Computed values

ZrO2:La (Pca2₁, 6.25% cation-site substitution, 1.56% of O sites vacant for charge balance), (001) film, +2% epitaxial strain, one Zr30La2O63 SQS supercell by r²SCAN+rVV10 -> mean Born effective charge of La 4.28 e, mean Born effective charge of Zr 5.34 e, mean Born effective charge of O -2.68 e